Calculated properties

formula	space group	system	method	remark	result
C26H18Se2	No. 2	-	rVV10	doubtful: the cell isn't fully relaxed	hole mass (harmonic mean over directions) 3.864 m_e
Co3Zn2Sn	No. 164	-	PET-OMat-S (machine-learned potential)	without LO-TO splitting	highest zone-center phonon 252 cm-1
WAlSe4	No. 47	-	vdW-DF2	-	density of states within about 0.4 eV of the Fermi level 0.587 states/eV per atom
HfWN2	No. 174	(10-10)-plane biaxial strain: +1.6%	r²SCAN	-	lattice constant c 5.920 Å; density 13.80 g/cm³; mean distance to the nearest neighbour 2.095 Å; shortest distance from Hf to its first shell of neighbours 2.097 Å; longest distance from Hf to its first shell of neighbours 2.242 Å; strain normal to the (10-10) plane -1.121 %
Y2VCo2	No. 71	-	r²SCAN	-	formation energy -0.04 eV/atom
LaZnAl2Si	No. 107	-	PET-OMAD-S (machine-learned potential)	-	formation energy -0.42 eV/atom
HfZr2PdNi3Sb4	No. 6	-	HSE06	-	density of states within about 0.4 eV of the Fermi level 0.309 states/eV per atom
Ba2Cd4InSi3	No. 115	-	PBEsol	-	volume 24.2 Å³/atom
nitrogen (N)	No. 12	at 0.5 GPa	rev-vdW-DF2	doubtful	hole mass (harmonic mean over directions) 5.083 m_e
Ag2BiSbO4	No. 5	-	r²SCAN	-	density 7.376 g/cm³; mean distance to the nearest neighbour 2.062 Å; lattice constant c 5.611 Å
Co3CuMg2	No. 156	at 4.5 GPa	PBEsol	-	theoretical band gap 0.00 eV
Ga4Al4Se7S	No. 156	at 1.5 GPa	r2SCAN-L	-	theoretical smallest direct gap 1.409 eV
In2PbCl2Br2	No. 12	(001) biaxial strain, ε_∥ = +2.4%, ε_⊥ = 0	r2SCAN+rVV10	-	electron effective mass 0.60 m_e
Pb4Sn3S7	No. 44	-	vdW-DF3-opt2	doubtful: it includes the strain energy of another functional's geometry	formation energy -0.61 eV/atom
TCNE (C6N4)	No. 14	-	rVV10	-	shear modulus (Hill average) 4.82 GPa; Young's modulus (Hill average) 12.62 GPa; Poisson's ratio (Hill average) 0.309
LaCo3CuC	No. 191	-	PBEsol	-	volume 12.3 Å³/atom
Sr2AuO2I	No. 166	-	MACE-MPA-0 (machine-learned potential)	-	bulk modulus 40 GPa
C5H5N3O	No. 2	at 8 GPa	r2SCAN+D3(BJ)	without LO-TO splitting	highest zone-center phonon 3565 cm-1
Ta2Nb2CN	No. 156	-	WC	-	density of states within about 0.2 eV of the Fermi level 0.397 states/eV per atom
SrCaNI	No. 186	-	LDA	-	formation energy -1.50 eV/atom
Ti3NiPd2Ge2Si	No. 38	-	r²SCAN	-	density 7.414 g/cm³; mean distance to the nearest neighbour 2.476 Å; lattice constant a 3.684 Å; lattice constant b 11.26 Å; lattice constant c 6.357 Å; mean distance from the Ni site to its 4 nearest neighbours 2.364 Å
CSi5	No. 155	-	GAM	-	theoretical smallest direct gap 1.238 eV
Pb3Sn3S4Se2	No. 156	-2% uniaxial strain parallel to [11-20]	MACE-MPA-0 (machine-learned potential)	-	volume 26.9 Å³/atom
InGaAlAs3	No. 107	-	PBEsol	-	density of states within about 0.2 eV of the Fermi level 0.341 states/eV per atom
SbGaS2Se	No. 36	-	rev-vdW-DF2	-	hole mass (harmonic mean over directions) 1.148 m_e; median energy of the optical transitions 3.753 eV
GeBi2Te4	No. 166	-3.6% [11-20] uniaxial strain, lateral dimensions fixed	TASK	doubtful	electron effective mass 0.17 m_e
potassium hexafluorobromate (KBrF6)	No. 166	-	SevenNet-l3i5 (machine-learned potential)	-	volume 17.0 Å³/atom
ordered Sn0.1Ge0.9	No. 119	-	mBEEF	-	density of states within about 0.2 eV of the Fermi level 0.010 states/eV per atom
Au8Li	I4/mmm	-	PBEsol	-	formation energy -0.16 eV/atom
ZrTi2SnS8	No. 156	-	r²SCAN	-	hole mass (harmonic mean over directions) 1.040 m_e
SnPb2TeO4Br2	No. 38	(100)-plane biaxial strain: -2.4%	HSE06	-	volume 19.7 Å³/atom
Sc6RuSe2	No. 189	at 3 GPa	r2SCAN+rVV10	-	density of states within about 0.2 eV of the Fermi level 0.884 states/eV per atom